Calculations on intermetallic MgScAgNi (F-43m, #216) with DFT (PBEsol) yield an elastic stiffness c44 of 45.02 GPa, a direction-averaged ωp of 5.772 eV, a direction-averaged resistivity scaling figure of merit (ρ0λ) of 8.619 10⁻¹⁶ Ω m², a ν (Hill average) of 0.340, a vL (polycrystal) of 4.856 km s⁻¹ and a speed of sound (shear waves, polycrystal) of 2.390 km s⁻¹.

Calculations on BaCaAs2 (barium calcium arsenide) (P-6m2, #187) with optB88-vdW yield an elastic stiffness c44 of 26.73 GPa, a ν (Hill average) of 0.258, a vL (polycrystal) of 4.132 km s⁻¹, a speed of sound (shear waves, polycrystal) of 2.359 km s⁻¹ and a ΘD (elastic) of 246.7 K.

Calculations on intermetallic BaAgZnGa2 (I-4m2, #119) with PET-MAD-S 1.6 (machine-learned potential) yield an elastic stiffness c44 of 30.98 GPa, a ν (Hill average) of 0.297, a vL (polycrystal) of 3.594 km s⁻¹, a speed of sound (shear waves, polycrystal) of 1.931 km s⁻¹ and a ΘD (elastic) of 227.3 K.

Calculations on AuInSn2 (P4/mmm) with PET-OMat-S (machine-learned potential) yield an elastic stiffness c44 of 17.67 GPa, a ν (Hill average) of 0.393, a vL (polycrystal) of 2.782 km s⁻¹, a speed of sound (shear waves, polycrystal) of 1.167 km s⁻¹ and a ΘD (elastic) of 134.2 K.

Calculations on Pb3SnS3Se (R3m) with PET-OMAD-S (machine-learned potential) yield an elastic stiffness c44 of 45.34 GPa, a ν (Hill average) of 0.300, a vL (polycrystal) of 3.403 km s⁻¹, a speed of sound (shear waves, polycrystal) of 1.819 km s⁻¹ and a ΘD (elastic) of 204.6 K.

With SevenNet-0 (machine-learned potential), we obtain for Co2Al2Ge (cobalt aluminum germanide) (P-3m1, #164) an elastic stiffness c44 of 49.20 GPa, a ν (Hill average) of 0.333, a vL (polycrystal) of 5.691 km s⁻¹, a speed of sound (shear waves, polycrystal) of 2.846 km s⁻¹ and a ΘD (elastic) of 399.7 K.

With PET-OMAD-S+D3(BJ) (machine-learned potential), we obtain for KAlS2 (potassium aluminum sulfide) (I-42d, #122) an elastic stiffness c44 of 16.08 GPa, a ν (Hill average) of 0.329, a vL (polycrystal) of 4.898 km s⁻¹, a speed of sound (shear waves, polycrystal) of 2.473 km s⁻¹ and a ΘD (elastic) of 289.2 K.

With PET-OMat-S (machine-learned potential), we obtain for V3Re5 (P4/mmm) an elastic stiffness c44 of 136.8 GPa, a ν (Hill average) of 0.294, a vL (polycrystal) of 5.445 km s⁻¹, a speed of sound (shear waves, polycrystal) of 2.941 km s⁻¹ and a ΘD (elastic) of 402.5 K.

Calculations on intermetallic AgCuGa2 (I-4m2, #119) with DFT (PBEsol) yield an elastic stiffness c44 of 7.36 GPa, a direction-averaged ωp of 8.688 eV, a bare in-plane plasma frequency ωp,ab of 8.869 eV, a Drude ħω_p (c-axis component) of 8.315 eV, a direction-averaged resistivity scaling figure of merit (ρ0λ) of 7.337 10⁻¹⁶ Ω m² and a ρλ figure of merit for basal-plane transport of 7.238 10⁻¹⁶ Ω m².

With DFT-LDA, we obtain for LiCaIrH6 (lithium calcium iridium hydride) (F-43m, #216) an elastic stiffness c44 of 30.85 GPa, a ν (Hill average) of 0.252, a vL (polycrystal) of 4.362 km s⁻¹, a speed of sound (shear waves, polycrystal) of 2.513 km s⁻¹ and a ΘD (elastic) of 400.7 K.

Calculations on K2NaNbSe4 (potassium sodium niobium selenide) (I-42m, #121) with SevenNet-0 (machine-learned potential) yield an elastic stiffness c44 of 0.36 GPa and a ν (Hill average) of 0.397.

With MACE-MPA-0 (machine-learned potential), we obtain for BeAg2SiS4 (I-42m, #121) an elastic stiffness c44 of 25.15 GPa, a maximum zone-centre vibrational frequency of the computational cell of 509.9 cm⁻¹, a ν (Hill average) of 0.341, a vL (polycrystal) of 4.845 km s⁻¹, a speed of sound (shear waves, polycrystal) of 2.382 km s⁻¹ and a ΘD (elastic) of 295.9 K.

Calculations on ScAl5N6 (P-4m2) with PET-MAD-S 1.6 (machine-learned potential) yield an elastic stiffness c44 of 113.2 GPa, a ν (Hill average) of 0.275, a vL (polycrystal) of 9.778 km s⁻¹, a speed of sound (shear waves, polycrystal) of 5.449 km s⁻¹ and a ΘD (elastic) of 810.9 K.

With PET-OMat-S (machine-learned potential), we obtain for Mg4PdTl (I422) an elastic stiffness c44 of 18.17 GPa and a ν (Hill average) of 0.389.

Calculations on Mg3CuAg2 (P4/mmm) with PET-MAD-S 1.6 (machine-learned potential) yield an elastic stiffness c44 of 57.31 GPa, a ν (Hill average) of 0.308, a vL (polycrystal) of 4.413 km s⁻¹, a speed of sound (shear waves, polycrystal) of 2.323 km s⁻¹ and a ΘD (elastic) of 300.5 K.

Calculations on BaIrRhB2 (barium iridium rhodium boride) (I-4m2, #119) with PET-OMat-S (machine-learned potential) yield an elastic stiffness c44 of 25.90 GPa, a ν (Hill average) of 0.257, a vL (polycrystal) of 4.513 km s⁻¹, a speed of sound (shear waves, polycrystal) of 2.579 km s⁻¹ and a ΘD (elastic) of 325.1 K.

With SevenNet-l3i5 (machine-learned potential), we obtain for ScBi3S6 (R-3) an elastic stiffness c44 of 16.13 GPa, a ν (Hill average) of 0.371, a vL (polycrystal) of 3.464 km s⁻¹, a speed of sound (shear waves, polycrystal) of 1.569 km s⁻¹ and a ΘD (elastic) of 176.2 K.

With PET-OMAD-S (machine-learned potential), we obtain for HgInPSe (R3m) an elastic stiffness c44 of 19.15 GPa, a ν (Hill average) of 0.324, a vL (polycrystal) of 3.624 km s⁻¹, a speed of sound (shear waves, polycrystal) of 1.848 km s⁻¹ and a ΘD (elastic) of 205.9 K.

Calculations on Cu2CdCl4 (copper cadmium chloride) (P-42m, #111) with PET-OMAD-S (machine-learned potential) yield an elastic stiffness c44 of 10.94 GPa, a ν (Hill average) of 0.355, a vL (polycrystal) of 2.922 km s⁻¹, a speed of sound (shear waves, polycrystal) of 1.385 km s⁻¹ and a ΘD (elastic) of 163.8 K.

With optPBE-vdW, we obtain for AgIn3As2S2 (P-4m2, #115) an elastic stiffness c44 of 21.76 GPa, a ν (Hill average) of 0.339, a vL (polycrystal) of 3.799 km s⁻¹, a speed of sound (shear waves, polycrystal) of 1.876 km s⁻¹ and a ΘD (elastic) of 206.9 K.

Calculations on MgCd2Zn5S8 (P3m1) with PET-OMat-S+D3(BJ) (machine-learned potential) yield an elastic stiffness c44 of 20.83 GPa, a ν (Hill average) of 0.337, a vL (polycrystal) of 4.993 km s⁻¹, a speed of sound (shear waves, polycrystal) of 2.475 km s⁻¹ and a ΘD (elastic) of 299.0 K.

Calculations on CdSc4P4S (R3m, #160) with PET-OMAD-S (machine-learned potential) yield an elastic stiffness c44 of 6.04 GPa, a ν (Hill average) of 0.454, a vL (polycrystal) of 5.187 km s⁻¹, a speed of sound (shear waves, polycrystal) of 1.511 km s⁻¹ and a ΘD (elastic) of 175.0 K.

With DFT (r2SCAN), we obtain for intermetallic MgTaNi2 (Fm-3m, #225) an elastic stiffness c44 of 86.65 GPa, a ν (Hill average) of 0.324, a vL (polycrystal) of 5.176 km s⁻¹, a speed of sound (shear waves, polycrystal) of 2.643 km s⁻¹ and a ΘD (elastic) of 367.8 K.

Calculations on NaLiCdSnTe4 (I-4, #82) with PET-MAD-S 1.6+D3(BJ) (machine-learned potential) yield an elastic stiffness c44 of 12.25 GPa, a maximum zone-centre vibrational frequency of the computational cell of 319.7 cm⁻¹, a ν (Hill average) of 0.366, a vL (polycrystal) of 2.750 km s⁻¹, a speed of sound (shear waves, polycrystal) of 1.266 km s⁻¹ and a ΘD (elastic) of 130.3 K.

With DFT (PBEsol), we obtain for Mn4Co4BiSb3 (manganese cobalt bismuth antimonide) (P-43m, #215) an elastic stiffness c44 of 55.74 GPa, a max. atomic spin moment ms of 3.197 μ_B, a ν (Hill average) of 0.310, a vL (polycrystal) of 4.857 km s⁻¹, a speed of sound (shear waves, polycrystal) of 2.547 km s⁻¹ and a ΘD (elastic) of 336.6 K.

Calculations on intermetallic PdAuCuSn2 (P3m1, #156) with PET-MAD-S 1.6 (machine-learned potential) yield an elastic stiffness c44 of 15.20 GPa, a ν (Hill average) of 0.406, a vL (polycrystal) of 3.360 km s⁻¹, a speed of sound (shear waves, polycrystal) of 1.336 km s⁻¹ and a ΘD (elastic) of 169.1 K.

Calculations on HfZrGe2As2 (P4mm) with SevenNet-l3i5 (machine-learned potential) yield an elastic stiffness c44 of 50.35 GPa, a ν (Hill average) of 0.294, a vL (polycrystal) of 4.850 km s⁻¹, a speed of sound (shear waves, polycrystal) of 2.618 km s⁻¹ and a ΘD (elastic) of 327.3 K.

Calculations on Cd6S3Se2Te (R3m, #160) with Stillinger-Weber (force field) yield an elastic stiffness c44 of 30.31 GPa, a ν (Hill average) of 0.254, a vL (polycrystal) of 4.261 km s⁻¹, a speed of sound (shear waves, polycrystal) of 2.446 km s⁻¹ and a ΘD (elastic) of 269.2 K.

With DFT (r2SCAN), we obtain for chalcopyrite BeSiP2 an elastic stiffness c44 of 93.04 GPa, a maximum zone-centre vibrational frequency of the computational cell of 593.2 cm⁻¹, a ν (Hill average) of 0.194, a vL (polycrystal) of 9.055 km s⁻¹, a speed of sound (shear waves, polycrystal) of 5.577 km s⁻¹ and a ΘD (elastic) of 717.1 K.

Calculations on Cs2AgRhCl6 (P-3m1) with PET-OMAD-S (machine-learned potential) yield an elastic stiffness c44 of 1.17 GPa, a ν (Hill average) of 0.302, a vL (polycrystal) of 1.893 km s⁻¹, a speed of sound (shear waves, polycrystal) of 1.007 km s⁻¹ and a ΘD (elastic) of 109.8 K.

With DFT (PBEsol), we obtain for BaErB2O6 (R-3, #148) an elastic stiffness c44 of 25.65 GPa, a max. atomic spin moment ms of 3.070 μ_B, a ν (Hill average) of 0.334, a vL (polycrystal) of 4.909 km s⁻¹, a speed of sound (shear waves, polycrystal) of 2.451 km s⁻¹ and a ΘD (elastic) of 342.8 K.

Calculations on CsIrS2 (cesium iridium sulfide) (R3m, #160) with PET-OMat-S (machine-learned potential) yield an elastic stiffness c44 of 27.34 GPa, a ν (Hill average) of 0.269, a vL (polycrystal) of 4.081 km s⁻¹, a speed of sound (shear waves, polycrystal) of 2.294 km s⁻¹ and a ΘD (elastic) of 267.6 K.